Calculated properties

Task: estimate the r2SCAN+rVV10 result for a ferroelectric o-phase (Pca21) Hf0.5Zr0.5O2 (001) layer between two grounded W (110) contacts (8 cation planes thick, ordered alloy, bcc W strained to fit the film, abrupt single-domain model, polarization counted from cubic fluorite, with 1/2 O added and 1/2 H added for each outermost cation at its top interface, polarized toward the top interface, at the interface that the polarization points toward) (remark: not checked against measurements).
Answer: areal density of H(film)–W(electrode) contacts 7.6 per nm², shortest distance from a film hydrogen atom to an electrode tungsten atom 1.78 Å, average H–W contact length (H in the film, W in the electrode) 1.97 Å, areal density of O(film)–W(electrode) contacts 16.4 per nm², shortest distance from a film oxygen atom to an electrode tungsten atom 1.97 Å and average O–W contact length (O in the film, W in the electrode) 2.15 Å